We ran DFT (r2SCAN) on a GaPtFe(11$\bar{2}$4) slab [P6$_{3}$/mmc] and found that its work function φ is 4.63 eV.